Simulation summary

4H-SiC [P63mc, No. 186], defect pair of Si-site As and C-site Cl (As_Si–Cl_C), C_h plus Si_h, net spin 0 μB at charge +2, 1 μB at charge +1, metastable at charge +2 | HISS (remark: other motions may carry the capture; the carrier moves to other atoms on the way, and a lower barrier may exist; depends on the cell's size; such barriers missed their lab check, and real ones can be far lower) | Marcus capture barrier (electron capture at charge +2): 0.10 eV
non-crystalline In-Ga oxide of metal composition In:Ga = 1:5, In atom (bonded to 5 O; 3.81 Å from the defect) at an O vacancy (charge 0; the missing O was bonded to 2 In and 2 Ga; nearest metals Ga at 1.0 Å, Ga at 2.2 Å, In at 2.2 Å, In at 2.8 Å and Ga at 3.2 Å) | r2SCAN (remark: not checked against measurements; a learned potential made the glass; with the core hole its sign may differ) | initial-state In 1s binding-energy shift (relative to its element's mean in the defect-free film): -0.45 eV | initial-state In 1s binding-energy shift (relative to the same atom without the defect): 0.14 eV
Hf0.75Zr0.25O2:Sc (Pca2₁, 12.5% cation-site substitution, 3.12% of O sites vacant for charge balance), fully relaxed Hf21Zr7Sc4O62 supercell, one special quasi-random structure | PBEsol (remark: not checked against measurements) | mean optical permittivity: 5.14
amorphous InGaZnO4 of low density (5.24 g/cm³), Ga atom (neighbours O at 1.83, 1.89, 1.97, 1.99 and 2.02 Å; nearest metal Ga at 2.81 Å; 6.76 Å from the defect) at an O vacancy holding one H (charge 0; as H on metal; the missing O was bonded to 2 Ga and 1 Zn; nearest metals Zn at 1.8 Å, Ga at 2.0 Å, Ga at 2.8 Å, Ga at 3.7 Å and Ga at 4.0 Å) | r2SCAN (remark: a learned potential made the glass; this form is never the stable one in HSE06) | net s spin on the atom (in its PAW sphere): 0.003 electrons | net p spin on the atom (in its PAW sphere): 0.001 electrons | net d spin on the atom (in its PAW sphere): 0.001 electrons
single Sn adatom on one-layer MoTe2 | r2SCAN+rVV10 (remark: this method missed its lab check on metal adatoms; functionals disagree on its spin) | adsorption energy from the free atom (negative if bound): -1.201 eV
clean W(110) surface, C atom (bonded to H and 2 C, and to W of the surface) of intact adsorbed Ru(EtCp)2, adsorbed at an areal density of 0.88/nm² | RPBE ΔSCF on r2SCAN+rVV10 geometries (remark: not checked against measurements; partly dissociated, with a bond stretched by over 18%) | core-level C 1s binding-energy shift (relative to C bonded to H, 2 C and Ru in gaseous Ru(EtCp)2, 1.43, 1.43 and 2.18 Å from its heavy neighbours, after adding the adsorbate-free surface's work function): -1.28 eV
InAlP2 [P-4m2, No. 115], In-site Ni (Ni_In), dopant-favourable growth limit, (Δμ_Ni, Δμ_In) = (-0.66, -0.45) eV with respect to the elements | r2SCAN with HSE06 band edges (remark: not converged with the cell's size; not checked against measurements) | formation energy with Fermi level at valence band top (charge +1): 1.89 eV
reaction Ni(CH2CHCH2)(Cp)* → Ni(CH2CHCH2)* + (Cp)* on Ni/Si-terminated NiSi(111) precovered with 7.8 Ni per nm², 1.16 nm² of surface per periodic cell | optB88-vdW//rev-vdW-DF2 (remark: the same calculation in rev-vdW-DF2 missed its lab check on clean surfaces' barriers; an adsorbed state may be short-lived; only an estimate, as no saddle converged) | activation barrier from the adsorbed reactant: 0.09 eV
surface reaction O3_ads → O2_ads + O_ads on Ir(211) with 1.8 × 10¹⁴ cm⁻² of preadsorbed CH2CHCH2, 1.09 nm² of surface per periodic cell | r2SCAN+rVV10//rev-vdW-DF2 (remark: the same calculation in rev-vdW-DF2 missed its lab check on clean surfaces' barriers; a stray imaginary mode, so a lower structure may lie near; an adsorbed state may be short-lived; it may split as it lands; no saddle, as the path falls straight to the products) | energy of the proposed path's top above the adsorbed reactant: 0.00 eV
initially bare amorphous HfO2, with O replaced by 2 Br at 2.5 per nm², recoil ejection of Hf from the surface, outward normal recoil of Hf (3 Hf-O, 4 Hf-Br surface bonds, depth 1.62 Å below the top atom), cell area 1.19 nm², 0 K | HSE06 on r2SCAN geometries (remark: not checked against measurements; a learned potential made the glass) | frozen-atom removal energy (to take neutral Hf far away with every atom frozen): 21.87 eV
elementary step SiH3CH3* → CH3* + SiH3* over the Si termination of TaSi2(10-12) covered by an additional 11.8 Si atoms per nm², 1.53 nm² of surface per periodic cell | harmonic transition-state theory on rev-vdW-DF2 (remark: this method missed its lab check on clean surfaces' barriers) | log10 of the forward rate constant in s⁻¹ (200 °C): -4.8 | log10 of the forward rate constant in s⁻¹ (300 °C): -1.9 | log10 of the forward rate constant in s⁻¹ (400 °C): 0.1 | log10 of the backward rate constant in s⁻¹ (300 °C, per site at unit coverages): -11.4 | log10 of the reaction probability per collision from the gas (300 °C): -13.7
vitreous GeSe, reaction Ge-Se + NH3 → Ge-NH2 + H-Se of one molecule with one Ge-Se bond, one Ge–Se–Ge linkage of 94° picked for low TS energy, reacting bond 2.43 Å, with 2 Se and 2 Ge on the attacked Ge and 2 Ge on the leaving Se | r2SCAN+rVV10 (remark: barely checked against measurements; a learned potential made the glass; probably about 0.2 eV too low, to judge by coupled cluster on molecules; the highest of 2 saddles) | transition-state energy (relative to the free gas and the empty glass): 1.04 eV | activation barrier (from the molecule's lowest state beside the bond): 1.40 eV
Co on the Al site at the CSL interface between Al-terminated θ-CuAl2(001) and O-terminated α-quartz SiO2(0001), area per solute 1.08 nm², supercell with 3:5 surface cells, rotation angle 15°, in-plane strains in SiO2 of 3.5% and -0.4% | PBEsol (remark: not checked against measurements; an idealized interface, with no sites tried inside the SiO2; the partner has distorted; may depend strongly on the coverage; the solute relaxes over 1 Å off that site) | segregation energy from a substitutional site in bulk CuAl2 (negative if bound) (most stable site): -1.03 eV
the N-terminated rock-salt TaN(111) / fcc Rh(111) junction, listed from the bottom up, matched at 3:4 surface cells, strained by up to 0.1%, each crystal's close-packed rows turned from the last one's by 30° | r2SCAN (remark: an idealized interface; a layer is distorted or partly rebuilt) | interlayer spacing (between the lower TaN and the upper Rh): 2.75 Å | shortest N-Rh distance (between the lower TaN and the upper Rh): 3.19 Å
amorphous In-Ga-Zn oxide (In:Ga:Zn = 1:1:4), O atom (neighbours Zn at 1.94 Å (which has 4 O), Zn at 1.98 Å (4 O), Zn at 2.01 Å (4 O), Zn at 2.17 Å (5 O); 2.06 Å from the defect) at an O vacancy (charge +2; the missing O was bonded to 4 Zn; nearest metals Zn at 1.9 Å, Zn at 2.0 Å, Zn at 2.2 Å, Zn at 2.5 Å and Zn at 3.4 Å) | LAK ΔSCF on r2SCAN geometries (remark: not checked against measurements; a learned potential made the glass; includes a lasting rearrangement of the glass; without the cell's charged background, about 0.2 eV higher per unit of positive charge) | core-level O 1s binding-energy shift (relative to its element's mean in the defect-free film): -0.03 eV
Al substituting for Cu at the coincidence interface of Al-terminated θ-CuAl2(001) with Ta-terminated WC-type TaN(0001), 1 antisite/1.08 nm², 3:15 surface-cell match, twist angle 15°, strain in TaN of 0.1% and -3.7% | r2SCAN (remark: not checked against measurements; an idealized interface, with no sites tried inside the TaN) | segregation energy from a substitutional site in bulk CuAl2 (negative if bound) (most stable site): -0.47 eV
monoclinic ZrO2 [P21/c], interstitial O, net spin 0 μB at charge 0 and 1 μB at charge -1 | DD-r2SCAN (remark: a lower electronic state was found; one charge is never the lowest (negative U); the host also self-traps holes; such values missed their lab check) | vertical emission energy if radiative (hole capture at charge -1): 0.17 eV
C-substituted Si3Ge (P-4m2, 1.04% of Si atoms replaced, dopant density 3.8×10²⁰ cm⁻³), ordered alloy, neutral dopant array, 4 Si nearest neighbours, unrelaxed cell (undoped r2SCAN lattice), site symmetry -42m, SOC off | LAK on r2SCAN geometries (remark: not checked against measurements; another form is close in energy, and other methods may prefer it) | band velocity relative to the undoped band's (corrected for the array's band folding, conduction band, at the level that one electron per dopant would reach): 1.02 | spectral weight kept by the unfolded band (conduction band, at the level that one electron per dopant would reach): 96 % | share of the band on C (conduction band, at the level that one electron per dopant would reach): 0.1 % | share of the band on the replaced atom before doping (conduction band, at the level that one electron per dopant would reach): 0.4 %
CdTe [F-43m, No. 216], under (001)[110] shear, all other stress components relaxed | r2SCAN | volume change (at 1.4% shear strain): 0.0 % | volume change (at 3.5% shear strain): 0.0 % | volume change (at 7% shear strain): -0.1 % | volume change (at 10.5% shear strain): -0.3 % | volume change (at 14% shear strain): -0.6 % | volume change (at 17.5% shear strain): -1.0 %
gas-phase dissociative electron attachment e⁻ + SePhCl → SeCl⁻ + Ph | ωB97M-V//ωB97X-D3(BJ) (remark: not checked against measurements) | thermochemical threshold energy at 0 K: 0.70 eV
Mn substituting for Al at the coincidence interface of Al3Sc(111) with N-terminated WC-type TaN(0001), one solute atom per 0.87 nm², matched at 1:4 surface cells, rotated by 0°, TaN strained by -1.6% and -1.6% | r2SCAN (remark: not checked against measurements; an idealized interface, with no sites tried inside the TaN; the conductor would break within itself first; the fracture surfaces are metastable) | free-surface segregation energy from a substitutional site in bulk Al3Sc (negative if bound) (solute on the Al3Sc fracture surface): 0.24 eV
GaSb (F-43m) with Zn on 3.12% of the Ga sites (5.5×10²⁰ cm⁻³), periodic array of neutral dopants, at the undoped r2SCAN+rVV10 lattice, no spin-orbit coupling | TASK on r2SCAN geometries (remark: not checked against measurements) | energy of the conduction valley at L relative to the band edge (undoped host): 0.225 eV | change on doping in the energy of the conduction valley at L relative to the band edge: -0.020 eV | energy of the conduction valley at 0.81 of the way from Γ to X relative to the band edge (undoped host): 0.684 eV | change on doping in the energy of the conduction valley at 0.81 of the way from Γ to X relative to the band edge: -0.029 eV
hydroxylated α-Al2O3(0001) with a bridging OH density of 15.3 nm⁻², band of the antisymmetric Al-O stretch of O bonded to three Al (one mode per cell) at the reacting site after the step O-SiMe3* + Al2Me6 → O-Al2Me5* + SiMe4 (earlier: SiMe3(NMe2) binds at O-H and loses NMe2 as HNMe2), cell covering 1.4 square nanometres | rev-vdW-DF2 (remark: such values missed their lab check in r2SCAN+rVV10; the product may have lower forms) | harmonic wavenumber: 760 cm-1
reaction SiH2Cl2* → SiH2Cl* + Cl* on Si-terminated CoSi2(111) precovered with 3.4 (EtCp) per nm², 1.49 nm² of surface per periodic cell | optB88-vdW//rev-vdW-DF2 (remark: the same calculation in rev-vdW-DF2 missed its lab check on clean surfaces' barriers; the layer has a lower arrangement that the search missed; the clean surface was searched harder than the layer; only an estimate, as no saddle converged; the clean surface's cell may differ in width) | energy of the transition state less that on the clean surface, both relative to the gas: 1.23 eV
α-quartz SiO2 [P3221], Al on Si's site next to S on O's site, in its lowest form at each charge | r2SCAN (remark: not checked against measurements) | relaxation volume (charge +1, Fermi level at the valence band top): 2.7 Å³ | relaxation volume (charge +1, Fermi level at the conduction band bottom): 17.6 Å³ | slope of the formation energy with tensile biaxial strain in the (001) plane (charge +1, Fermi level at the valence band top): 32 meV/% | slope of the formation energy with tensile strain under uniaxial stress along [100] (charge +1, Fermi level at the valence band top, minimum over orientations): -71 meV/% | slope of the formation energy with tensile strain under uniaxial stress along [100] (charge +1, Fermi level at the valence band top, maximum over orientations): 61 meV/%
layered hexagonal AlN co-doped with 16.7 cat% Ca and 16.7 cat% Hf, held flat, film constrained in plane to the (0001) net of the wurtzite phase, equibiaxial strain +1%, alloy modeled by one Al32Ca8Hf8N48 SQS | HSE06 on r2SCAN+rVV10 geometries (remark: not checked against measurements) | energy relative to the wurtzite film: 257.6 meV per formula unit
Ge (Fd-3m) with V on 0.781% of the Ge sites (3.4×10²⁰ cm⁻³), periodic array of neutral dopants, at the undoped r2SCAN lattice, no spin-orbit coupling, conduction band edge taken at L | TASK on r2SCAN geometries (remark: the same calculation in HSE06 missed its lab check) | rise of the absorption edge (undoped host with as many holes in rigid bands): 0.450 eV | optical effective mass (undoped host with as many holes in rigid bands): 0.249 m_e | unscreened plasma energy (undoped host with as many holes in rigid bands): 1.38 eV
Cl-for-O substitution in amorphous In-Zn oxide with 1 In to every 1 Zn | HISS (remark: a learned potential made the glass; not checked against measurements; the sites that gave a value needn't be typical; some of the neutral vacancies are shallow in r2SCAN, and may ionise in a larger cell) | standard deviation over sites of the Fermi level, counted upwards from the conduction band minimum, at which the ion takes two electrons and parts into a neutral O vacancy and a distant ion (charge +1): 0.27 eV
slab model of the antipolar orthorhombic Pbca Hf0.5Zr0.5O2 (100) surface (free-standing, 6 cation layers), indices defined for lattice constants 10.0, 5.2, 5.1 Å, hafnium and zirconium occupying alternate planes, double-sided adsorption with 2 HF per side in a 27 Å² cell | HSE06 on r2SCAN+rVV10 geometries (remark: not checked against measurements; the bare film is only metastable) | energy change from the bare film (per HF taken up, negative if favorable): -2.202 eV
Si–H bond-breaking reaction of the model silicon cluster SiH(SiH3)F-H with water in the aqueous phase, extra explicit H2O: 3, medium: pure water, mechanism: associative | ωB97M-V/C-PCM//B3LYP-D4 (remark: this method missed its lab check) | Gibbs energy of the reactant complex relative to the separated reactants (25 °C): 18.0 kJ/mol | Gibbs energy of the intermediate relative to the separated reactants (adduct, 25 °C): 75.3 kJ/mol | Gibbs energy of the second transition state relative to the separated reactants (Si-H breaks and H transfer, 25 °C): 78.7 kJ/mol | Gibbs energy of the product complex relative to the separated reactants (25 °C): -68.4 kJ/mol
Ni3Si [Pm-3m, No. 221], vacancy-assisted vanadium migration, on the Ni sublattice, in a pair with one Ni vacancy | PBEsol on r2SCAN geometries (remark: the same calculation in r2SCAN missed its lab check; an upper bound) | activation energy of diffusion at a fixed vacancy concentration: 0.96 eV
the reaction MoO2I2* → MoO2I* + I* on Mo(321) precovered with 5.4 Al per nm², 1.11 nm² cell | rev-vdW-DF2 (remark: this method missed its lab check on clean surfaces' barriers; it may split as it lands) | activation barrier from the adsorbed reactant: 0.25 eV